Task: estimate the HSE06 result for Li14Si3O13 (C2/c).
Answer: calculated lowest direct bandgap 6.57 eV

Q: What does HSE06 give for Ba₂ThHfO₆ (I4/m)?
A: The calculated lowest direct bandgap is 5.98 eV.